Simulation summary

beta-Ga2O3 [C2/m], Na on Ga's site, in its lowest form at each charge by HSEsol (remark: not checked against measurements) → transition level above valence band (-1/-2) 1.35 eV, pressure coefficient of the transition level's height above the valence band (-1/-2) 3 meV/GPa, pressure coefficient of the transition level's depth below the conduction band (-1/-2) 42 meV/GPa
perovskite BaTiO3, (111) film at +2% biaxial strain, space group Cm, pseudocubic axes a ≤ b ≤ c, single domain at 0 K and fixed strain by PBEsol (remark: the same calculation in r2SCAN+rVV10 missed its lab check; the cell is polar, so this may be a frozen ferroelectric's response; r2SCAN+rVV10 missed a lab check of how strain shifts anatase's soft mode) → polarization induced by 1 MV/cm (normal to the film, in the softer sense) 3.30 μC/cm², energy density stored at 1 MV/cm (normal to the film, in the softer sense) 1.63 J/cm³
single Rh adatom on Rh(111) with 1/4 ML of adsorbed O by transition-state theory on PBEsol (remark: not checked against measurements; the added element's arrangement is assumed; the prefactor is assumed, and may be tenfold off) → rate per path of hopping in the easiest direction (25 °C) 1.3e+06 s⁻¹, rate per path of hopping in the easiest direction (100 °C) 3.6e+07 s⁻¹, rate per path of hopping in the easiest direction (250 °C) 1.7e+09 s⁻¹, rate per path of hopping in the easiest direction (400 °C) 1.5e+10 s⁻¹
aluminum interstitial in amorphous GeO2, charge +1, mean over cells by HSE06 on r2SCAN geometries (remark: not checked against measurements; a learned potential made the glass; a lower path may be missing) → barrier to migrate 10 Å from its lowest site 3.90 eV
Ga-doped wurtzite Al0.83Sc0.17N with Ga on 16.7% of cation sites, stress-free, one quasi-random Al32Sc8Ga8N48 cell, single domain by PBEsol (remark: not checked against measurements) → piezoelectric constant e33 1.82 C/m², piezoelectric constant e31 -0.67 C/m², piezoelectric constant e15 -0.31 C/m², piezoelectric constant e31,f of a clamped film -1.46 C/m²
bare Cu(111) substrate, ordered monolayer of the phosphonic acid C6H2F5O3P (R-PO(OH)2 → RPO3H* + ½ H2, R = pentafluorophenyl) by BEEF-vdW on rev-vdW-DF2 geometries (remark: not checked against measurements; a small difference, which magnifies errors) → reaction energy per added molecule (on going from 2.60 to 3.04 per nm², negative if favourable) -2.5 eV, reaction energy per added molecule (on going from 3.04 to 3.64 per nm², negative if favourable) -1.1 eV
hydrogenated amorphous silicon carbonitride (a-SiCN:H, 39 at.% H, Si36N22C28H54 cell), reaction Si-H + NH3 → Si-NH2 + H2 of one molecule with one Si-H bond, at one 1.49 Å bond picked for a low product, with the attacked Si bonded to 1 H, 2 N and 1 C, and the leaving H to 1 Si by transition-state theory on r2SCAN+rVV10 (remark: not checked against measurements; the glass is a bond-switching model; other bonds change too; no tunnelling or back reaction) → log10 of the prefactor in s⁻¹ (including the zero-point term, 25 °C) 13.2, log10 of the rate constant in s⁻¹ (once the molecule is beside the bond, 400 °C) 1.4, log10 of the rate per bond in s⁻¹ (in equilibrium with the gas at 1 bar, 400 °C) -4.1, log10 of the prefactor in s⁻¹ (including the zero-point term, 400 °C) 12.4, log10 of the rate constant in s⁻¹ (once the molecule is beside the bond, 900 °C) 5.8, log10 of the rate per bond in s⁻¹ (in equilibrium with the gas at 1 bar, 900 °C) -0.2
N_O in amorphous In-Ga-Zn-O (In:Ga:Zn = 1:3:2), at an O site originally bonded to Ga at 1.86 Å, Ga at 1.87 Å, Ga at 2.19 Å, In at 2.30 Å, Fermi level at the conduction band minimum, against ½N2 and ½O2 by HSE06 (relaxed in HSE06) (remark: a learned potential made the glass; not checked against measurements, and a related check on crystals missed; one site in one model) → formation energy (charge 0) 4.93 eV, formation energy (charge -1) 3.52 eV